Calculated properties

compound  symmetry  system  method  remark  dissociative adsorption barrier of gas-phase NH3 (RPBE) [eV]
CsCl-type ZrZn(100) surface  -  -  RPBE  on the Zr side of (100), with the saddle 0.40 eV below the gas  0.00
ZrNi4In  F-43m  (100) surface  RPBE  on (100), with the saddle 0.10 eV below the gas  0.00